Calculated properties

Calculations on Ag₂ZnF₄ (space group I4/mmm, #139) with evGW0@r²SCAN yield a computed E_gap of 4.16 eV.
With r²SCAN, we obtain for GeSi₅ (space group Fmm2, #42) (on the lattice of SnSi5) a computed E_gap of 0.15 eV.